| Crystal | Space group | Case | Method | Result |
|---|---|---|---|---|
| Co5Cu | P-6m2 | -3% biaxial strain in the (0001) plane | DFT-LDA | near-Fermi-level density of states (DOS, window half-width ≈ 0.2 eV) 0.903 states/eV per atom; spin polarization near the Fermi level -57.14 %; largest single-site spin moment (m_max) 1.557 μ_B |
| AlCu | Pm-3m | - | revTPSS | near-Fermi-level density of states (DOS, window half-width ≈ 0.2 eV) 0.320 states/eV per atom; mean Fermi speed 8.842 10⁵ m/s |
| Sr2MgReS6 | I4/m | - | DFT (PBE) | near-Fermi-level density of states (DOS, window half-width ≈ 0.2 eV) 0.443 states/eV per atom; spin polarization near the Fermi level 46.22 %; largest single-site spin moment (m_max) 0.619 μ_B; energy per atom referenced to the Fm3̄m structure -75.72 meV per atom |
| Li₂MnFeO₄ | No. 119 | - | DFT (PBEsol) | near-Fermi-level density of states (DOS, window half-width ≈ 0.2 eV) 0.468 states/eV per atom; spin polarization near the Fermi level -43.60 %; largest single-site spin moment (m_max) 3.680 μ_B |
| RuCo | No. 166 | - | r2SCAN meta-GGA | near-Fermi-level density of states (DOS, window half-width ≈ 0.2 eV) 1.244 states/eV per atom; mean Fermi speed 4.068 10⁵ m/s; spin polarization near the Fermi level -9.72 %; largest single-site spin moment (m_max) 1.857 μ_B |
| ZrMoN₂ | No. 166 | on the lattice of TiMoN2 | DFT (PBE) | near-Fermi-level density of states (DOS, window half-width ≈ 0.2 eV) 0.427 states/eV per atom; mean Fermi speed 6.321 10⁵ m/s |
| Hf3Zr2N5 | R-3m | +2% uniaxial strain along [1-100] | r2SCAN meta-GGA | near-Fermi-level density of states (DOS, window half-width ≈ 0.2 eV) 0.318 states/eV per atom; E(ε) − E(0) 5.031 meV per atom; uniaxial stress σ (positive in tension) 7.135 GPa |
| TaSnSe₄ | No. 187 | - | r2SCAN+rVV10 | near-Fermi-level density of states (DOS, window half-width ≈ 0.2 eV) 0.482 states/eV per atom |
| Cu | I4/mmm | - | r2SCAN meta-GGA | near-Fermi-level density of states (DOS, window half-width ≈ 0.2 eV) 0.296 states/eV per atom; mean Fermi speed 11.36 10⁵ m/s |
| PtRh₄Al₅ | No. 83 | - | DFT (PBE) | near-Fermi-level density of states (DOS, window half-width ≈ 0.2 eV) 0.270 states/eV per atom |
| In₂AlNAs₂ | No. 44 | +2.4% shear strain between [001] and [010] | DFT-LDA | near-Fermi-level density of states (DOS, window half-width ≈ 0.2 eV) 0.096 states/eV per atom; E(ε) − E(0) 1.530 meV per atom; τ 0.983 GPa |
| fluorite-type nickel disilicide | - | - | AM05+SOC | near-Fermi-level density of states (DOS, window half-width ≈ 0.2 eV) 0.297 states/eV per atom; mean Fermi speed 6.498 10⁵ m/s |